Computed values

Task: estimate the r2SCAN+rVV10//rev-vdW-DF2 result for N2 adsorbed on the Si-terminated TiSi(210) surface (b < c < a) (remark: the same calculation in rev-vdW-DF2 missed its lab check).
Answer: adsorption energy, with more negative values meaning stronger binding -0.68 eV and energy of formation from NH3(g) and H2(g) 1.31 eV

Task: estimate the r²SCAN result for Fe on Co's site in CoSi2 [Fm-3m].
Answer: defect relaxation volume (192-site supercell) 0.7 Å³, minimum interatomic distance between the defect atom and Si 2.30 Å and QTAIM charge of the Fe defect atom -0.93 e

Q: What does r2SCAN+rVV10 give for a Pbcn Hf0.5Zr0.5O2 (101) slab in vacuum (8 cation layers) (indexed on a 4.9 × 5.7 × 5.2 Å cell, Hf and Zr in alternate planes, bare) (remark: not checked against measurements; it may have no barrier to the lower form; only metastable)?
A: The diagonal component of the surface stress tensor along the 5.69 Å cell edge (tension positive) is 4.17 N/m, the surface stress component perpendicular to the 5.69 Å axis (positive in tension) is 4.59 N/m and the surface shear stress magnitude along the 5.69 Å cell vector is 1.57 N/m.

Q: What does HSE give for Li/Hf co-substituted wurtzite AlN with cation-site fractions of 4.17% Li and 8.33% Hf (stress-free, one quasi-random Al42Hf4Li2N48 cell, single domain) (remark: the same calculation in r2SCAN+rVV10 missed its lab check)?
A: The d33 is 8.6 pm/V, the d31 is -3.4 pm/V, the d15 is -2.7 pm/V and the effective thin-film piezoelectric constant d33,f, clamped in plane, along c is 6.06 pm/V.

Q: What does optB88-vdW//rev-vdW-DF2 give for the reaction CH3C(O)NCH2* + O* → CH3C(O)NCH* + OH* on Cu(111) (remark: the same calculation in rev-vdW-DF2 missed its lab check)?
A: The activation barrier with respect to the separately adsorbed reactants is 1.05 eV.

Q: What does r2SCAN-D4//ωB97X-D3(BJ) give for the process e⁻ + Ga(SiH3)3 → Ga(SiH3)2⁻ + SiH3 (DEA, gas phase) (remark: not checked against measurements)?
A: The reaction threshold energy from thermochemistry at 0 K is 0.83 eV.

Task: estimate the B2GP-PLYP-D3(BJ)//ωB97X-D3(BJ) result for the gas-phase dissociative ionization e⁻ + TaO(OMe)3 → TaO(OMe)2 + OCH3⁺ (rearranged) + 2 e⁻ (remark: not checked against measurements).
Answer: reaction threshold energy from thermochemistry at 0 K 12.23 eV

Q: What does r2SCAN+rVV10 give for t-ZrO2:Ba (P42/nmc) with 6.25% Ba on the cation sublattice and 3.12% charge-compensating V_O on the O sublattice (clamped to the polar phase's (001) plane at 0% biaxial strain, in its own lowest orientation, one quasi-random Zr30Ba2O62 cell) (remark: the tetragonal cell is distorted, and is tetragonal only on average)?
A: The mean BEC of Ba is 2.80 e, the mean BEC of Zr is 5.39 e and the mean BEC of O is -2.70 e.

Q: What does r2SCAN on r2SCAN+rVV10 geometries give for a Pca2_1 HfO2 (001) slab in vacuum (3 cation layers) (polar axis c, with 2 H2O taken up on each face and 1 × (H⁺ taken off on the positive face and H⁺ added on the negative face) per 26 Å² cell) (remark: not checked against measurements)?
A: The surface energy per unit area (mean of both faces, relative to the crystal and free H2O at 0 K) is -0.22 J m⁻², the E_rel w.r.t. monoclinic P21/c bulk and H2O(g) at 0 K is -59.7 meV per cation, the energy of the uncleaved crystal above the bulk monoclinic phase (space group P21/c) is 61.7 meV per cation and the H2O adsorption energy per cell relative to the bare film (negative = favorable) is -8.701 eV.

Q: What does DD-PBE0 give for interstitial H in amorphous InGaZnO4 of low density (4.75 g/cm³) (168-atom sample no. 6, Fermi level at the conduction band minimum, against ½H2) (remark: a learned potential made the glass; the activation energy is too high, to judge by measurements)?
A: The formation plus migration energy for long-range diffusion, from the lowest-energy site, charge state +1 is 1.15 eV.

Task: estimate the transition-state theory on r2SCAN+rVV10 result for the reaction Mo(CO)6 → Mo(CO)5* + CO at a full inhibitor layer of pivalic acid (bound by tBuCOOH + OH* → C5H9O2* + H2O; 2.8 per nm²) on a-SiO2 (4.1 OH/nm²) (1.45 nm² cell, gas at 10 Pa) (remark: not checked against measurements; one patch of a glass that a learned potential made; the slab has a lower form; with estimated vibrations).
Answer: log10 of the prefactor of the reaction from the adsorbed state in s⁻¹ at 250 °C 12.1 and log10(k/s⁻¹) from the adsorbed state at 250 °C -7.1

Q: What does rev-vdW-DF2//r2SCAN+rVV10 give for the reaction SiH3Cl(g) → SiH3* + Cl* (dissociative adsorption) at the two atoms of one dimer (bare Si and bare Si) on (2×1)-reconstructed Si(001) slab with the remaining surface sites capped by Cl atoms (2.36 nm² cell) (remark: not checked against measurements)?
A: The adsorption energy prior to reaction (negative values indicate binding) is -0.72 eV and the E_rxn of the product vs. separated reactants is -2.26 eV.